formula, functional, clearing potential [eV], mean surface stress [N/m], distance to a phase boundary [eV], segregation energy [eV]
tin in the (001) face of silicon with the fluorine chemical potential set to Δμ = −0.23 eV, VASP (PBE), -0.626, 0.238, 0.15, -0.170